atomic Si adlayer on Co/Si-terminated CoSi(100), surface cell area 1.17 nm²
functional: rev-vdW-DF2
work function at a coverage of 0.9 per nm²: 4.87 eV
mean net charge per adsorbate from Bader analysis, coverage 0.9 per nm²: 0.14 e
work function at a coverage of 2.6 per nm²: 4.95 eV
mean net charge per adsorbate from Bader analysis, coverage 2.6 per nm²: 0.16 e
work function at a coverage of 12.8 per nm²: 4.51 eV
mean net charge per adsorbate from Bader analysis, coverage 12.8 per nm²: 0.08 e

amorphous In-Ga oxide (In:Ga = 1:5), O atom (bonded to 3 Ga at 1.86 to 2.18 Å), defect-free, quenched sample 2
functional: r2SCAN with semicore states
remark: such values missed their lab check; a learned potential made the glass
electric quadrupole coupling constant C_Q of the O-17 nucleus: 4.89 MHz

the reaction MoH2(EtCp)2(g) + 14 H2O(g) → Mo(s) + 14 CO(g) + 24 H2(g)
functional: RPBE//rev-vdW-DF2
remark: this method missed its lab check, putting depositions too far uphill
reaction energy (electronic): 21.92 eV
ΔG at 200 °C with each gas at 1 bar: 2.40 eV
ΔG at 300 °C with each gas at 1 bar: -0.63 eV
ΔG at 400 °C with each gas at 1 bar: -3.70 eV

(210)-cut slab of B1-MgO (Fm-3m) with 16 cationic layers and vacuum on both sides, 2×1 supercell, 2 H2O adsorbed on each surface per 39 Å² cell
functional: LDA on r2SCAN+rVV10 geometries
remark: not checked against measurements
energy relative to the bulk rock salt (Fm-3m) phase and free H2O at 0 K: 23.4 meV per cation

wz-CoO(0001) with 5.7 bridging OH nm⁻², as a model of the native oxide on cobalt, reaction [C6H5N]H* + Hf(NMe2)4 → [C6H5N]Hf(NMe2)3* + HNMe2 (Hf(NMe2)4 = tetrakis(dimethylamido)hafnium) at a full inhibitor layer of aniline (bound by aniline + OH* → C6H6N* + H2O; 3.6 per nm²), 1.40 nm² supercell
functional: rev-vdW-DF2//r2SCAN+rVV10
remark: not checked against measurements; this method nearly closes the oxide's gap
transition-state energy referenced to the reactants at infinite separation: 1.77 eV
energy barrier with respect to the adsorbed state: 2.42 eV
energy of the adsorbed products relative to the separated reactants: 1.77 eV
ΔE_rxn (separated reactants → separated products): 1.32 eV

Nb2O5 glass, one Ar atom, single-cell bottleneck in a ring containing 7 niobium and 7 oxygen atoms, center-to-nearest-atom distance 1.84 Å in the pristine glass, closest approach 2.46 Å between Ar and O, evaluated at the transition state
functional: r2SCAN+rVV10
remark: a learned potential made the glass; bonds of the glass change
net Bader charge of the argon atom: 0.02 e
maximum atomic displacement of the glass: 0.75 angstrom
glass strain energy: 1.53 eV

pair of bare Cu(111) and, as its reference, amorphous SiO2 with 4.1 OH/nm², initial uptake of HfCl4 after the inhibitor trichloro(propyl)silane (100 Pa; a layer with a one-molecule gap in each cell wherever it stays), 10 Pa precursor partial pressure
functional: transition-state theory on r2SCAN+rVV10 (no better than guessing on published processes)
remark: this method missed its lab check on sticking probabilities; first steps on ideal surfaces, not a film's selectivity; one patch of a glass that a learned potential made; the slab has a lower form; this approach missed its lab check on selectivity; uptake on Cu(111) is rough
log10 of the ratio of the uptake rate on Cu(111) to that on SiO2 at 150 °C: 0.0

bare Ru(0001) slab, reaction [C6H6N]* + Ru(cymene)(chd) → [C6H6N]Ru(cymene)* + chd (Ru(cymene)(chd) = (1,3-cyclohexadiene)(p-cymene)ruthenium) at a full inhibitor layer of aniline (bound by aniline → C6H6N* + ½ H2; 1.9 per nm²), 1.57 nm² supercell
functional: optB88-vdW//r2SCAN+rVV10
remark: not checked against measurements; from a constrained structure, not a true saddle
transition-state energy referenced to the reactants at infinite separation: 1.02 eV
energy barrier with respect to the adsorbed state: 2.33 eV

SiO2(101) surface (α-cristobalite) bearing 4.9 OH/nm² as single silanols, reaction O-AlMe(OiPr)* → O-AlHMe* + Me2C=O (β-hydride elimination; following O-H* + AlMe2(OiPr) → O-AlMe(OiPr)* + CH4; the grafted Al is bonded to one O and one OH of the surface), 1.63 nm² surface cell
functional: r2SCAN+rVV10
change in activation barrier due to zero-point energy: -0.18 eV
zero-point vibrational energy (ZPVE) correction to the reaction energy for forming the separated products: -0.24 eV

180°-twisted (antiparallel) HfSe2 bilayer whose stacking slides from AbC AcB to AbC BaC, compressive normal stress of 8 GPa across the layers, letters run bottom to top, capital letters denote anions
functional: DFT-LDA
remark: not checked against measurements
cell parameter a (kept at the isolated-layer value): 3.674 angstrom
change in the electrostatic potential jump, upper minus lower vacuum: -250.4 mV
switchable 2D polarization (half the absolute change in out-of-plane dipole moment per unit area): 1.108 pC/m
sliding energy barrier: 56.95 meV per unit cell
sliding barrier per area ΔE/A: 4.871 meV/Å^2
peak interlayer shear stress τ_max: 1149 MPa

Si0.5Ge0.5(100)-(2×1) slab whose dimer atoms each carry one H, Hf atom (bonded to H and 4 Br) of intact adsorbed HfBr4, surface coverage 0.82 nm⁻²
functional: r2SCAN+rVV10
remark: one random arrangement of the alloy
bond length d(Hf-H): 2.27 angstrom
Hf-Br bond length (min): 2.45 angstrom
largest bond length d(Hf–Br): 2.47 angstrom
vertical position with respect to the top non-H surface atom prior to adsorption: 3.5 angstrom

the reaction SiHCl2* → SiHCl* + Cl* on Si-terminated ZrSi2(021) (axes c < a < b)
functional: r2SCAN+rVV10//rev-vdW-DF2
remark: the same calculation in rev-vdW-DF2 missed its lab check
activation barrier relative to the adsorbed reactant: 0.43 eV

a-Al2O3 with 7.2 F/nm², reaction F* + MoOCl4 → Cl* + MoOFCl3, 1.11 nm² supercell
functional: optB88-vdW//r2SCAN+rVV10
remark: r2SCAN+rVV10 missed its lab check on barriers; a lower path may exist; includes a rearrangement of the surface; one patch of a glass that a learned potential made; the slab has a lower form
energy barrier with respect to the adsorbed state: 1.00 eV

non-crystalline In–Ga–Zn oxide with [In]:[Ga]:[Zn] = 2:1:1, O atom (bonded to 3 In and 1 Zn; 3.67 Å from the defect) at interstitial H (charge +1; as a hydroxyl; nearest metals Zn at 2.4 Å, Ga at 2.5 Å, In at 2.6 Å, In at 2.7 Å and In at 2.7 Å)
functional: DFT (r2SCAN)
remark: not checked against measurements; a learned potential made the glass; without the cell's charged background, about 0.2 eV higher per unit of positive charge; with the core hole its sign may differ
ΔEB(O 1s, initial state) with respect to the pristine-film O average: -0.02 eV
initial-state chemical shift of the O 1s XPS binding energy from the same atom's defect-free value: 0.02 eV

GaN, Sc-vacancy pair (Sc_Ga–Vac_N), spin-polarized, total moment 1 μB at charge state +2 and 0 μB at charge state +1
functional: HISS
remark: such values missed their lab check
Eem^vert (e⁻ capture, initial q = +2): 2.27 eV
optical ionization energy (vertical) for hole detrapping from charge +2: 1.79 eV

bare AlN(10-10) surface, Cl atom (bonded to Mo) of intact adsorbed MoO2Cl2, surface coverage 1.08 nm⁻²
functional: r2SCAN on r2SCAN+rVV10 geometries
remark: partly dissociated, with a bond stretched by over 18%; at best metastable, as a reacted form is lower
Bader charge on Cl in the ground state: -0.47 e

non-crystalline In–Ga–Zn oxide with [In]:[Ga]:[Zn] = 5:1:6, O atom (bonded to 1 In, 1 Ga and 2 Zn; 3.29 Å from the defect) at an O vacancy holding one H (charge +1; as H on metal; the missing O was bonded to 1 In and 3 Zn; nearest metals Zn at 1.8 Å, In at 2.1 Å, Zn at 2.4 Å, Zn at 2.4 Å and In at 3.6 Å)
functional: DFT (r2SCAN)
remark: not checked against measurements; a learned potential made the glass; without the cell's charged background, about 0.2 eV higher per unit of positive charge; with the core hole its sign may differ
ΔEB(O 1s, initial state) with respect to the pristine-film O average: 0.25 eV
initial-state chemical shift of the O 1s XPS binding energy from the same atom's defect-free value: 0.06 eV

the gas-phase dissociation V(OH)2⁺ → V(OH)⁺ + OH
functional: ωB97M-V//ωB97X-D3(BJ)
remark: not checked against measurements
ΔE of dissociation at 0 K: 4.29 eV

the gas-phase ion-pair formation e⁻ + (SiCl3)2O → SiCl3OSiCl2⁺ (rearranged) + Cl⁻ + e⁻, parent molecule: hexachlorodisiloxane
functional: ωB97M-V//ωB97X-D3(BJ)
remark: not checked against measurements
thermodynamic energy threshold E_thr at 0 K: 8.33 eV

interstitial O at the coincidence interface of tetragonal MoSi2(110) with β-Si3N4(0001), 1 solute per 0.53 nm², 3:1 surface unit cell match, twist angle 29.9°, Si3N4 strain 3.1% and 2.8%
functional: DFT (r2SCAN)
remark: not checked against measurements; an idealized interface, with no sites tried inside the Si3N4; the fracture surfaces are metastable; includes a transfer of charge that parted faces wouldn't have
fracture-surface segregation energy of an interstitial solute relative to bulk MoSi2, solute on the Si3N4 side (negative if bound): -1.74 eV

gas-phase dissociation ZrCpCl → ZrCp + Cl
functional: CCSD(T)//ωB97X-D3(BJ)
remark: not checked against measurements; a ground state's spin is unsure
bond dissociation energy at 0 K: 5.66 eV

RhH(CO)2 + H → Rh(CO)2 + H2 reaction with all species adsorbed on Al/Rh-terminated RhAl(110)
functional: optB88-vdW//rev-vdW-DF2
remark: this method puts whole depositions too far uphill
reaction energy relative to isolated adsorbed species, without coadsorbate interactions: 0.07 eV

atomic F adsorbed on bare tetragonal W2N(001), of the β-Mo2N type, coverage of 0.68 nm⁻²
functional: RPBE
remark: the clean slab may have lower forms; the surface is metastable, as it has a lower form; a bond of the surface opens
minimum F-W distance between adsorbate F and surface W: 1.96 angstrom

gaseous FeI3, name: iron triiodide
functional: ωB97X-D3(BJ)
zero-point energy: 0.061 eV

Ce-doped orthorhombic Pbcn HfO2 with 6.25% of cation sites doped, lattice-matched to the polar phase's (001) plane under +2% biaxial strain, own minimum-energy orientation, cation disorder from a single Hf30Ce2O64 SQS
functional: DFT-LDA
remark: not checked against measurements
energy relative to the polar orthorhombic Pca2_1 film: 164.5 meV per formula unit

the gas-phase dissociative ionization e⁻ + NiI(NH2) → Ni(NH2)⁺ + I + 2 e⁻
functional: ωB97M-V//ωB97X-D3(BJ)
remark: not checked against measurements
thermodynamic energy threshold E_thr at 0 K: 10.48 eV

cubic Rh in Fm-3m, pulled along [100] under a steady isostatic pressure of 8 GPa, otherwise free to deform, stress and strain zeroed after pressurization
functional: RPBE
remark: not checked against measurements; in r2SCAN an instability sets in before the peak
ideal tensile strength (first maximum of the true stress): 38.6 GPa
engineering strain at the peak of the tensile stress–strain curve: 32.5 %

gas-phase dissociation IrMe3⁺ → IrMe2 + CH3⁺
functional: ωB97M-V//ωB97X-D3(BJ)
remark: not checked against measurements
ΔE of dissociation at 0 K: 4.82 eV

one adsorbed molybdenum atom at a step with a triangular microfacet (B type) on the (111) surface of platinum
functional: transition-state theory on r2SCAN+rVV10 with PBEsol's prefactor
remark: this method missed its lab check on barriers; the adatom is metastable, as it's lower once it enters or rearranges the surface; the slab's magnetism may be an artefact
jump rate per path over the step edge to the lower terrace at 25 °C: 81 s⁻¹
jump rate per path over the step edge to the lower terrace at 100 °C: 12000 s⁻¹
jump rate per path over the step edge to the lower terrace at 250 °C: 3.9e+06 s⁻¹
jump rate per path over the step edge to the lower terrace at 400 °C: 9.3e+07 s⁻¹

a free-standing (111) film of 5 cation layers cut from polar orthorhombic (Pca21) HfO2, polar axis c, with 1 × (OH⁻ added on the positive face and H⁺ added on the negative face) per 45 Å² cell
functional: r2SCAN+rVV10
remark: not checked against measurements
mean metal–ligand bond distance ⟨d⟩ in metal layer 1 numbered from the positive polar face: 2.135 angstrom
mean metal–ligand bond distance ⟨d⟩ in metal layer 2 numbered from the positive polar face: 2.131 angstrom
mean metal–ligand bond distance ⟨d⟩ in metal layer 3 numbered from the positive polar face: 2.131 angstrom
mean metal–ligand bond distance ⟨d⟩ in metal layer 4 numbered from the positive polar face: 2.130 angstrom
mean metal–ligand bond distance ⟨d⟩ in metal layer 5 numbered from the positive polar face: 2.110 angstrom

non-crystalline In–Ga–Zn oxide with [In]:[Ga]:[Zn] = 4:1:1, O atom (bonded to 1 In, 1 Ga and 1 Zn; 1.88 Å from the defect) at interstitial H (charge -1; as a hydroxyl; nearest metals Zn at 2.2 Å, In at 2.4 Å, In at 2.6 Å, Ga at 2.7 Å and Zn at 3.2 Å)
functional: DFT (r2SCAN)
remark: not checked against measurements; a learned potential made the glass; the structure isn't a minimum in HSE06; metals trap two of the electrons, and in HSE06 such forms are almost never as stable as charge +1; includes a lasting rearrangement of the glass; without the cell's charged background, about 0.2 eV higher per unit of positive charge; with the core hole its sign may differ
ΔEB(O 1s, initial state) with respect to the pristine-film O average: 0.13 eV
initial-state chemical shift of the O 1s XPS binding energy from the same atom's defect-free value: 0.14 eV

bare W(110) slab, reaction SiMe3(NMe2) → C5H14NSi* + H* (by C-H scission; SiMe3(NMe2) = (dimethylamino)trimethylsilane), cell footprint 1.13 nm², gas pressure set to 10 Pa
functional: transition-state theory on optB88-vdW//r2SCAN+rVV10
remark: r2SCAN+rVV10 missed its lab check on sticking probabilities
Arrhenius activation energy of the surface reaction starting from the adsorbed state at 250 °C: 0.32 eV
log10 of the surface reaction rate constant relative to the adsorbed state, k in s⁻¹, T = 250 °C: 8.9
log10 of the reverse rate constant in s⁻¹ at 250 °C: 0.7
log10 of the reactive uptake coefficient at 250 °C: -0.2